{"formula": "Mo2Ru5Co", "sg": "Amm2", "case": "+2% biaxial strain in the (010) plane", "xc": "PBE", "longest distance from Ru to its first shell of neighbours [Å]": 2.819, "strain normal to the (010) plane [%]": -1.341}
{"formula": "Ru₂Cl₃Br₃", "sg": "Amm2", "xc": "rVV10", "longest distance from Ru to its first shell of neighbours [Å]": 2.521}